Simulation summary

With r2SCAN+U, we obtain for MnAlSnO5 (No. 58) a formation energy of -2.3 eV per atom.
Calculations on a (110) slab of CuBe2GaTe4 (No. 82) with r2SCAN meta-GGA (remark: may be polar) yield a surface energy of 0.5 J/m².
Calculations on chalcopyrite BeSnP2 with HSE06 hybrid DFT yield a calculated least direct gap of 1.76 eV and a calculated band gap with spin-orbit coupling of 1.60 eV.
With r2SCAN meta-GGA, we obtain for a (210) slab of FeCo4 (No. 87) a surface energy of 2.7 J/m².
With r2SCAN meta-GGA, we obtain for Ga4GeSb2Te (No. 82) an electronic permittivity by r2SCAN of 14.82.
Calculations on a (10-10) slab of hexagonal FeInO3 with r2SCAN+U yield a surface energy of 1.2 J/m².
With r2SCAN+U, we obtain for Y3AlO (No. 221) a volume of 21 Å³ per atom.
Calculations on ZnS (No. 180) (temperature: 600, doping: 20) with scattering in proportion to the density of states in r2SCAN with spin-orbit coupling yield a Seebeck coefficient with 10²⁰ electrons per cm³ at 600 K, with scattering in proportion to the density of states of -9 μV/K and a Seebeck coefficient with 10²⁰ holes per cm³ at 600 K, with scattering in proportion to the density of states of 79 μV/K.